DFT results

According to GGA-PBE, monoclinic Cu<sub>4</sub>SnSiO<sub>8</sub> (P2/m) has a formation energy of -1.02 eV per atom.
At the SevenNet-l3i5 (machine-learned potential) level, tetragonal SrPbNbTiO<sub>6</sub> (I-4) shows a formation energy of -2.53 eV per atom.
According to PET-OMat-S (machine-learned potential), hexagonal KGeAsCl<sub>2</sub> (P-6m2) has a formation energy of -0.84 eV per atom.
According to GGA-PBE, trigonal ScInAlN<sub>3</sub> (P3m1) (remark: doubtful: it includes the strain energy of another functional's geometry) has a formation energy of -0.79 eV per atom.
According to GGA-PBEsol, orthorhombic Ti<sub>3</sub>Hf<sub>2</sub>W<sub>3</sub>Si<sub>8</sub> (Pmm2) (remark: doubtful: it includes the strain energy of another functional's geometry) has a formation energy of -0.36 eV per atom.
At the GGA-PBE level, VNb2CN2 (P-3m1) shows a formation energy of -0.85 eV per atom.
Experimentally, ZnAu (Pm-3m) has a formation enthalpy of -0.239 eV/atom (298 K). According to r2SCAN meta-GGA, B2 ZnAu (Pm-3m) has a formation energy of -0.22 eV per atom.
According to PBE+U, triclinic V<sub>7</sub>ZnO<sub>12</sub> (P-1) has a formation energy of -2.26 eV per atom.